Simulation summary

| compound | symmetry | system | experiment | functional | result |
|---|---|---|---|---|---|
| CaPb2MoO6 | C2/m, No. 12 | - | - | PET-OMat-S (machine-learned potential) | lowest zone-center optical phonon frequency (negative if imaginary) 14.55 cm⁻¹ |
| Sc4Sb2AsTe | Cmmm, No. 65 | on the lattice of Sc4Bi2AsTe | - | HISS | lowest zone-center optical phonon frequency (negative if imaginary) 74.94 cm⁻¹ |
| CuSnBi | F-43m, No. 216 | - | - | PBEsol | lowest zone-center optical phonon frequency (negative if imaginary) 87.64 cm⁻¹ |
| Sn4GePb3 | Pmm2, No. 25 | - | - | PET-OMat-S (machine-learned potential) | lowest zone-center optical phonon frequency (negative if imaginary) 12.98 cm⁻¹ |
| V2GeN | P63/mmc, No. 194 | - | - | HSE06 | lowest zone-center optical phonon frequency (negative if imaginary) 99.69 cm⁻¹ |
| WCu2Ag | P4/mmm, No. 123 | - | - | PET-MAD-S 1.6 (machine-learned potential) | lowest zone-center optical phonon frequency (negative if imaginary) 89.73 cm⁻¹ |
| MoSbAs | C2/m, No. 12 | - | - | PET-MAD-S 1.6 (machine-learned potential) | lowest zone-center optical phonon frequency (negative if imaginary) 103.7 cm⁻¹ |
| 9R perovskite BaSiO3 | - | +2.4% biaxial strain in the (11-20) plane | unstrained BaSiO3 (amorphous): refractive index 1.646 (at 589 nm) | PBEsol | lowest zone-center optical phonon frequency (negative if imaginary) -111.9 cm⁻¹; mean electronic dielectric constant ε_∞ 3.977; long-wavelength refractive index n_∞ averaged over polarisation directions 1.994 |